| crystal | space group | case | theory | remark | result |
|---|---|---|---|---|---|
| In single atom on pristine 1T-phase TiS2 monolayer, free-standing | - | at its adsorption site | r²SCAN+rVV10 | - | Bader charge on the In atom 0.76 e; Hirshfeld-partitioned spin magnetization on In 0.00 Bohr magnetons; net magnetic moment (spin) 0 Bohr magnetons; nearest-neighbour In–S distance 2.83 Å |
| Ru | P63/mmc | In on Ru's site at the I2 stacking fault on (0001) | r²SCAN | - | Bader charge of In at the site nearest the fault plane 0.55 e; distance between indium and its closest atom, for In on the site nearest the fault plane 2.759 Å; Bader charge of In far from the fault 0.58 e; shortest bond length of In in the bulk-like region away from the fault 2.723 Å; ΔV_rel at a site remote from the fault plane 5.8 Å3 |
| In substituted at the Ru position in non-crystalline Ru50Ta50 | - | sample mean, one value per site | r²SCAN | a learned potential made the glass | Bader charge on the In atom -0.06 e; volume enclosed by the zero-flux surfaces around In 16.3 Å3; local moment on the In atom 0.0 Bohr magnetons; distance from In to its nearest neighbor 2.66 Å |
| one In adatom on free-standing monolayer h-BN with a tetravacancy (one N and its three neighbours removed) with O substituted at all 6 rim sites | - | at its adsorption site | r²SCAN+rVV10 | - | Bader charge on the In atom 0.11 e; Hirshfeld-partitioned spin magnetization on In 0.76 Bohr magnetons; net magnetic moment (spin) 1 Bohr magnetons; nearest-neighbour In–O distance 3.09 Å; nearest-neighbour In–B distance 3.26 Å |
| cubic InP | F-43m | phosphorus self-interstitial, net charge +1 e | r²SCAN | - | Bader charge of one In atom 1.2 Å from the defect center 0.75 e; Bader charge of one P atom 1.3 Å from the defect center -0.28 e; average Bader charge of 2 P atoms 2.6 Å from the defect center -0.61 e; Bader charge of one P atom 2.9 Å from the defect center -0.79 e; Bader charge of one P atom 3.2 Å from the defect center -0.79 e; Bader charge of one In atom 3.8 Å from the defect center 0.86 e |
| bixbyite In2O3 | Ia-3 | Bi on In's site, charge 0, on the In site with 6 O at 2.13 to 2.23 Å | r²SCAN | - | Bader charge of one In atom 5.1 Å from the defect center 1.93 e |
| (101)-oriented α-cristobalite SiO2 with a single-silanol surface concentration of 4.9 × 10¹⁴ cm⁻² | - | In atom (in C6H19HfInN3O2; bonded to 2 O and N, and to 2 O of the surface) of the adsorbed product of the step In-O-H* + Hf(NMe2)4 → In-O-Hf(NMe2)3* + HNMe2 (earlier: InMe3 binds at O-H and loses Me as CH4, then H2O replaces the grafted group's Me with OH, releasing CH4 (twice)), coverage = 0.61/nm2 | r²SCAN on r²SCAN+rVV10 geometries | the product may have lower forms | Q_Bader of In (ground state) 1.87 e; net Bader charge of the core-ionized indium atom, core-hole charge included 2.29 e; Bader electrons gained by the adsorbate upon core-hole creation (overestimates the charge transfer) 0.20 |
| isolated In atom on defective free-standing ML 1H-MoSe2 (one V_Se, upper Se sublayer) | - | adatom binding site reached from the lower side | r²SCAN+rVV10 | - | Bader charge on the In atom 0.66 e; Hirshfeld-partitioned spin magnetization on In 0.01 Bohr magnetons; net magnetic moment (spin) 1 Bohr magnetons; nearest-neighbour In–Se distance 2.94 Å |
| bare a-InGaZnO4 surface | - | In atom (in C4H10In; bonded to 2 C, and to 2 O of the surface) of reacted InEt3 (split into C4H10In (on O) and C2H5 (on In)), coverage = 0.86/nm2 | r²SCAN on r²SCAN+rVV10 geometries | one small patch, and a learned potential made the glass; other products may be lower | Q_Bader of In (ground state) 1.37 e; net Bader charge of the core-ionized indium atom, core-hole charge included 1.73 e; Bader electrons gained by the adsorbate upon core-hole creation (overestimates the charge transfer) 0.21 |
| cubic C | Fd-3m | In substituting for C at the (111) coherent twin boundary, net charge -1 e | r²SCAN | - | Bader charge of In at the site nearest the fault plane 1.29 e; distance between indium and its closest atom, for In on the site nearest the fault plane 1.899 Å; Bader charge of In far from the fault 1.31 e; shortest bond length of In in the bulk-like region away from the fault 1.897 Å |
| tetragonal WSi2 | I4/mmm | indium interstitial migration | r²SCAN | - | Q_B(In, TS) from Bader charge analysis -0.62 e; In magnetic moment at the saddle point 0.0 Bohr magnetons; saddle-point relaxation volume 32.1 Å3; nearest indium-silicon distance at the transition state 2.33 Å; nearest indium-tungsten distance at the transition state 2.62 Å |
| excess In atom in non-crystalline Si3N4 | - | in the +1 charge state, mean over the most stable site of each cell | r²SCAN | a learned potential made the glass; the guest binds to a flaw of the glass in some cells | Bader charge on the In atom 0.90 e; net magnetic moment (spin) 0 Bohr magnetons |
| amorphous Al2O3 with a surface OH density of 7.2 nm⁻² | - | In atom (bonded to 3 Cl, and to 3 O of the surface) of intact adsorbed InCl3, coverage = 0.90/nm2 | r²SCAN on r²SCAN+rVV10 geometries | one small patch, and a learned potential made the glass; the surface is metastable, as it has a lower form; a bond of the surface opens | Q_Bader of In (ground state) 1.82 e; net Bader charge of the core-ionized indium atom, core-hole charge included 2.19 e; Bader electrons gained by the adsorbate upon core-hole creation (overestimates the charge transfer) 0.26 |
| cubic ZnSe | F-43m | In substituting for Zn at the (111) coherent twin boundary, ortho-twin, in the +1 charge state | r²SCAN | - | Bader charge of In at the site nearest the fault plane 1.16 e; distance between indium and its closest atom, for In on the site nearest the fault plane 2.591 Å; Bader charge of In far from the fault 1.16 e; shortest bond length of In in the bulk-like region away from the fault 2.589 Å |
| orthorhombic NiSi | Pnma | indium incorporated on the nickel sublattice | r²SCAN | - | Bader charge on In 0.38 e; atomic magnetic moment of indium 0.0 Bohr magnetons; relaxation volume 15.9 Å3; shortest In-Si interatomic distance 2.52 Å; shortest In-Ni interatomic distance 2.62 Å |
| β-Si3N4(0001) with 6.0 NH2 and 6.0 NH per nm² | - | In atom (bonded to 3 Cl, and to N of the surface) of intact adsorbed InCl3, coverage 0.67 per nm² | r²SCAN on r²SCAN+rVV10 geometries | - | Q_Bader of In (ground state) 1.65 e; net Bader charge of the core-ionized indium atom, core-hole charge included 2.02 e; Bader electrons gained by the adsorbate upon core-hole creation (overestimates the charge transfer) 0.19 |
| Si(100)-(2×1), with one H on each dimer atom | - | In atom (in Cl3In; bonded to 3 Cl, and to Si of the surface) of reacted InCl3 (inserted into a surface Si-Si bond), coverage 0.85 per nm² | r²SCAN on r²SCAN+rVV10 geometries | other products may be lower | Q_Bader of In (ground state) 1.17 e; net Bader charge of the core-ionized indium atom, core-hole charge included 1.36 e; Bader electrons gained by the adsorbate upon core-hole creation (overestimates the charge transfer) 0.52 |
| gaseous chlorodimethylindium (InMe2Cl) | - | In atom (bonded to 2 C and Cl), isolated molecular species | r²SCAN on r²SCAN+rVV10 geometries | - | Q_Bader of In (ground state) 1.27 e; net Bader charge of the core-ionized indium atom, core-hole charge included 1.65 e |
| an extra In atom in organosilicate glass (SiCOH) with two methyl groups to three Si | - | charge +1, mean over cells | r²SCAN | the glass is a bond-switching model | Bader atomic charge of In at the TS of the hop 0.88 e; saddle-point net spin moment for migration 0 Bohr magnetons; nearest-neighbour distance of In at the migration saddle point 2.46 Å; strain energy of the glass at the transition state of migration 0.57 eV |
| hexagonal ZnO | P6_3mc | indium on a zinc site at an I2-type (0001) stacking fault, net charge +1 e | r²SCAN | - | Bader charge of In at the site nearest the fault plane 1.82 e; distance between indium and its closest atom, for In on the site nearest the fault plane 2.059 Å; Bader charge of In far from the fault 1.84 e; shortest bond length of In in the bulk-like region away from the fault 2.056 Å |
| isolated In atom on defective free-standing ML 1T-SnS2 (one V_S, upper S sublayer) | - | adatom binding site reached from the lower side | r²SCAN+rVV10 | - | Bader charge on the In atom 0.71 e; Hirshfeld-partitioned spin magnetization on In 0.02 Bohr magnetons; net magnetic moment (spin) 1 Bohr magnetons; nearest-neighbour In–S distance 2.80 Å |
| borosilicate glass with 4 B per 15 Si and one extra In atom | - | in the +3 charge state, mean over the most stable site of each cell | r²SCAN | the glass is a bond-switching model | Bader charge on the In atom 2.07 e; net magnetic moment (spin) 0 Bohr magnetons |
| W | Im-3m | In on W's site at the top of the slip by 1/2[11-1] on (112) | r²SCAN | - | Bader charge of In at the site nearest the fault plane 0.01 e; distance between indium and its closest atom, for In on the site nearest the fault plane 2.75 Å; Bader charge of In far from the fault 0.09 e; shortest bond length of In in the bulk-like region away from the fault 2.809 Å; ΔV_rel at a site remote from the fault plane 3.4 Å3 |
| single In atom inserted into an amorphous SiN:H network with 20 at.% H | - | defect charge +1, ensemble average over cells | r²SCAN | the glass is a bond-switching model; the guest binds to a flaw of the glass in some cells | Bader atomic charge of In at the migration starting point 0.77 e; M_tot (initial state of migration) 0 Bohr magnetons; d_min(In–X), X = any atom, migration initial state 2.42 Å; glass strain energy at the initial minimum of the migration path 0.50 eV |